## surface reaction CH3C(CH)NC(CH3)NC(CH2)CH2* + O* ⟶ CH3C(C)NC(CH3)NC(CH2)CH2* + OH* on the Cu(111) slab
r²SCAN+rVV10//rev-vdW-DF2 results
remark: not checked against measurements
reaction energy (each species adsorbed separately): 0.40 eV

## amorphous InGaZnO4 (a-InGaZnO4), O atom (bonded to 4 In; 3.50 Å from the defect) at an O vacancy (charge +2; the missing O was bonded to 1 In and 2 Zn; nearest metals In at 2.2 Å, Zn at 2.4 Å, Zn at 2.5 Å, Ga at 2.7 Å and Ga at 2.8 Å)
r2SCAN results
remark: not checked against measurements; a learned potential made the glass; without the cell's charged background, about 0.2 eV higher per unit of positive charge; with the core hole its sign may differ
initial-state O 1s binding-energy shift (relative to its element's mean in the defect-free film): 0.03 eV
initial-state O 1s binding-energy shift (relative to the same atom without the defect): 0.04 eV

## free-standing (-111) slab of monoclinic (P21/c) HfO2 with 5 cation layers, with 4 × (O replaced by 2 F) on each face per 44 Å² cell
r²SCAN+rVV10 results
remark: not checked against measurements
surface energy (mean of both faces, relative to the crystal and free HF and H2O at 0 K): -1.02 J/m²
energy relative to the bulk monoclinic (P21/c) phase and free HF and H2O at 0 K: -278.4 meV per cation
energy change from the bare film (per O replaced by 2 F, taking up HF and giving off H2O, negative if favorable): -1.719 eV
magnitude of the difference between its faces' vacuum levels: 0.00 eV
change in ionisation energy from the bare film (from the bulk band edge, mean of both faces): 2.69 eV

## wurtzite AlN (space group P63mc), interstitial Fe, charge +2
PBEsol results
distance from Fe to N (the 3 nearest N): 2.07 Å
stretching force constant between Fe and N (the 3 nearest N): 6.2 eV/Å²
distance from Fe to N (the 4th to 6th nearest N): 2.15 Å
stretching force constant between Fe and N (the 4th to 6th nearest N): 2.8 eV/Å²
distance from Fe to Al (the 3 nearest Al): 2.18 Å
stretching force constant between Fe and Al (the 3 nearest Al): 11.1 eV/Å²

## reaction Mo(Cp)* + O* → Mo* + cyclo[CH(O)CHCHCHCH]* on Mo(111)
r²SCAN+rVV10//rev-vdW-DF2 results
remark: the same calculation in rev-vdW-DF2 missed its lab check; a lower path, on which other bonds change too, may exist; only an estimate, as no saddle converged
activation barrier from the separately adsorbed reactants: 3.63 eV

## pristine tungsten (110) substrate, C atom (in CO; bonded to O, and to 3 W of the surface) of reacted tricarbonyl(2,3-dimethylbutadiene)ruthenium (split into C8H10O2Ru (on W) and CO (on W)), coverage 0.88 per nm²
r²SCAN on r²SCAN+rVV10 geometries results
remark: other products may be lower
Bader charge of C (ground state): 0.48 e
Bader charge of C (with the core hole, counting its charge): -0.20 e
adsorbate's gain of Bader electrons with the core hole (which overstates the charge transfer): 1.10

## reactant complex of the gas-phase ligand exchange Ni(CH2CHCH2)Cp + AlH3 → NiHCp + AlH2(CH2CHCH2), singlet
PBE0-D3(BJ)//ωB97X-D3(BJ) results
remark: not checked against measurements
enthalpy at 298 K relative to the separated reactants: -92.2 kJ/mol

## ZrO2(-111) (monoclinic phase, bare surface), etch step CF4(g) → CF3 (on 1 O) + F (on 1 Zr) (CF4 breaking its C-F bond), 1.33 nm² cell
HSE06-D3(BJ)//r²SCAN+rVV10 results
remark: not checked against measurements
adsorption energy before reaction (negative if bound): -0.28 eV
reaction energy (from the separated reactants to the product): -2.07 eV

## ligand-exchange pathway from Ga(CH3)3 + SiH2I2 to Ga(CH3)2I + SiH2ICH3 in the gas phase
transition-state theory with Eckart tunneling on PBE0-D3(BJ)//ωB97X-D3(BJ) results
remark: not checked against measurements
log10 of the rate constant in cm³ molecule⁻¹ s⁻¹ (100 °C, high-pressure limit): -26.5
log10 of the rate constant in cm³ molecule⁻¹ s⁻¹ (200 °C, high-pressure limit): -24.0
log10 of the rate constant in cm³ molecule⁻¹ s⁻¹ (300 °C, high-pressure limit): -22.4
log10 of the rate constant in cm³ molecule⁻¹ s⁻¹ (400 °C, high-pressure limit): -21.2

## Nb-substituted R3m InGaZnO4 (Zn-site fraction 6.25%, dopant density 7.7×10²⁰ cm⁻³), crystal with Ga and Zn in separate layers, periodic array of neutral dopants, at the undoped r2SCAN lattice, no spin-orbit coupling
TASK on r²SCAN geometries results
remark: not checked against measurements; dopant states pin the Fermi level, so the carrier count is an estimate
mean energy of the second-lowest majority-spin Nb d level in the conduction band (above the valence band edge): 5.92 eV
bottom of the second-lowest majority-spin Nb d level in the conduction band (above the valence band edge): 5.80 eV
top of the second-lowest majority-spin Nb d level in the conduction band (above the valence band edge): 6.05 eV
filling of the second-lowest majority-spin Nb d level in the conduction band: 0.0 %
share on Nb of the second-lowest majority-spin Nb d level in the conduction band: 51 %

## α-Al2O3 (space group R-3c), interstitial H, charge 0, spin 1/2, about S6 symmetry, nucleus: O with 4 Al at 1.86 to 1.98 Å and 1 H at 2.03 Å, 2.03 Å from the atom with the most spin, mean of 6 alike
HSE06 results
remark: this charge is never the stable one
net p spin on the atom (in its PAW sphere): 0.042 electrons

## non-crystalline In–Ga–Zn oxide with [In]:[Ga]:[Zn] = 1:2:1, metal with a share of the trapped electrons at an O vacancy holding one H (charge -1; with two electrons trapped on metals)
HSE06 on r²SCAN geometries results
remark: such values missed their lab check; a learned potential made the glass; some sites may ionize in a larger cell; some sites aren't minima in HSE06; some sites include a lasting rearrangement of the glass; most sites are probably less stable than at charge +1
size of the quadrupole coupling C_Q of ⁷¹Ga (mean over 8 sites where that is Ga): 22.4 MHz
size of the quadrupole coupling C_Q of ⁷¹Ga (lowest of 8 sites where that is Ga): 9.2 MHz
size of the quadrupole coupling C_Q of ⁷¹Ga (highest of 8 sites where that is Ga): 33.5 MHz
scatter (1σ) of the size of the quadrupole coupling C_Q of ⁷¹Ga (over 8 sites where that is Ga): 8.3 MHz